one-shot HSE06 on r2SCAN+rVV10 orbitals and geometries run on isolated slab with 6 metal-atom layers built from bulk ferroelectric Pca21 ZrO2 in the (111) orientation, c-polarized, +P face with 1 extra OH⁻ and −P face with 1 extra H⁺, doped 2 Gd for Zr with 1 O vacancy per 46 Å² cell, dopants central (remark: not checked against measurements; the doped film is only metastable) finished: energy of solution of bixbyite Gd2O3 with formation of monoclinic ZrO2 = 0.157 eV per Gd